First-principles data

[Cu(NCS)(H₂O)₅]⁺ in aqueous solution, octahedral, doublet, ligand bound by 1 N; ligand, in any protonation state: thiocyanate
functional: ωB97M-V/SMD//B3LYP-D4 with no outer waters
HOMO energy: -8.784 eV
LUMO energy (may be a diffuse state): -0.921 eV
continuum solvation energy: -365.5 kJ/mol
dipole moment (about the center of mass): 15.71 D

gas-phase DEA pathway of CoH(CO)₃ with CoH(CO)₂⁻ as the ionic fragment and CO as the neutral fragment
functional: CCSD(T)//ωB97X-D3(BJ)
remark: not checked against measurements; some of this molecule's thresholds have a large triples correction; spin-contaminated
thermochemical threshold energy at 0 K: 0.41 eV

C substituting for Si at the Σ9 (221)[1-10] symmetric tilt grain boundary in fluorite CoSi2, substituting on the most open Si site, one solute atom per 1.27 nm²
functional: r2SCAN
remark: not checked against measurements
segregation energy from a substitutional site in bulk CoSi2 (negative if bound): -0.08 eV

diamond cubic Si, Se-vacancy complex (Se_Si–Va_Si), charge -1, spin 1/2, about Cs symmetry, nucleus: Si with 4 Si at 2.36 Å, 4.08 Å from the atom with the most spin, mean of 2 alike
functional: r2SCAN on HSE06 geometries
remark: sensitive to the k-mesh
net spin on the atom (in its Voronoi cell): 0.017 electrons

bare Ir(111), surface Ir atom (bonded to 9 Ir, and to C of the adsorbate; 0.1 Å above the adsorbate-free surface's top heavy atom; one of 2 alike) beside reacted GaMe3 (split into CH3Ga (on Ir) and 2 × CH3 (on Ir)), coverage 0.98 per nm²
functional: PBEsol ΔSCF on r2SCAN+rVV10 geometries
remark: its lab check passed, but had no case like this; other products may be lower
core-level Ir 4f7/2 binding energy (from the Fermi level, calibrated to one measured line): 60.50 eV
core-level Ir 4f7/2 binding-energy shift (relative to the substrate's own line): -0.31 eV

O₂ interstitial in amorphous In-Zn oxide with a cation ratio of In:Zn = 5:1, charge -2, as a peroxide ion, with O bonded to In at 2.19 Å, In at 2.47 Å, and O bonded to In at 2.22 Å, In at 2.27 Å, In at 2.28 Å
functional: r2SCAN
remark: a learned potential made the glass
O-O bond length: 1.489 Å
highest harmonic wavenumber of the defect's atoms, with the host held: 828 cm-1
mean Bader charge of that O: -0.71 e

amorphous In-Ga-Zn oxide (In:Ga:Zn = 2:1:2), Ga atom (bonded to 4 O at 1.79 to 1.89 Å), defect-free, quenched sample 4
functional: r2SCAN
remark: such values missed their lab check; a learned potential made the glass
quadrupole coupling C_Q of ⁷¹Ga: 14.0 MHz
field-gradient asymmetry η: 0.78

SiF2I adsorbed on Si-terminated Mo5Si3(110)
functional: optB88-vdW//rev-vdW-DF2
remark: the same calculation in rev-vdW-DF2 missed its lab check
formation energy (against HF(g), SiH4(g), HI(g) and H2(g)): -4.39 eV